Simulation summary

formula; space group; case; functional; result
MoSSe; P63mc; -; LDA (VWN); theoretical minimum direct band gap 1.591 eV
monoclinic ordered Ge1.5Si1.5N4; C2; -; PET-OMat-S (machine-learned potential); cell volume per atom 10.7 Å^3/atom
monoclinic lanthanum scandium fluoride LaScF6; P2/m; -; DFT-PBEsol; theoretical band gap Eg 4.81 eV
tetragonal barium ruthenium tantalum oxide Ba2RuTaO6; P4/mmm; (001) biaxial strain, ε = +2.4%; DFT-PBEsol; magnetic moment 0.12 μB/atom